Compound, Space group, Case, Method, Remark, Result
Li8TiO6, #148, -, TASK, doubtful, mean electron mass 5.36 electron masses
SnSiO4, #65, -, PET-MAD-S 1.6 (machine-learned potential), -, lowest optical phonon at the zone centre (negative if imaginary) 152.1 cm⁻¹
PtSi5C5Sn, #156, uniaxially strained by +0.8% along [1-100], DFT-PBEsol, -, lattice constant a 3.181 Å; lattice constant c 17.01 Å; density 5.758 g/cm³; mean distance to the nearest neighbour 1.933 Å; shortest distance from C to its first shell of neighbours 1.841 Å; longest distance from C to its first shell of neighbours 2.170 Å
Cs-I, -, biaxially strained by -3% in the (111) plane, DFT (LDA), -, density of states within about 0.2 eV of the Fermi level 1.264 states/eV per atom; mean Fermi velocity 5.266 10⁵ m/s
Mg3CdO4, #221, -, DFT-PBEsol, -, lattice constant a 4.395 Å; density 4.875 g/cm³; mean distance to the nearest neighbour 2.198 Å; shortest distance from O to its first shell of neighbours 2.198 Å; longest distance from O to its first shell of neighbours 2.198 Å
HfZrTi2N4, Cmmm, +4.5% biaxial strain in the (001) plane, DFT-r2SCAN, -, lattice constant a 6.540 Å; lattice constant b 9.225 Å; lattice constant c 3.046 Å; density 7.615 g/cm³; mean distance to the nearest neighbour 2.226 Å; shortest distance from Zr to its first shell of neighbours 2.269 Å
V3Fe2Ir, #51, -, DFT-PBE, -, volume 12.5 Å³ per atom
CdMgW2O8, #3, -, DFT (LDA), -, density 7.649 g/cm³; mean distance to the nearest neighbour 1.888 Å; lattice constant a 4.801 Å; lattice constant b 5.739 Å; lattice constant c 4.983 Å; β of the conventional cell 91.01 °
SrCaFe2Bi4, #99, -, SevenNet-0 (machine-learned potential), not the ground state, energy of formation -0.16 eV per atom
GaAlN2, #156, uniaxially strained by -1% along [1-100], DFT-PBEsol, -, mean transverse strain 0.249 %
Cd2SeS, #31, biaxially strained by +1.5% in the (001) plane, DFT-PBE, doubtful, static permittivity 11.8
Cs2MnV4O13, #107, -, PBE+U, -, lattice constant a 7.935 Å; lattice constant c 12.44 Å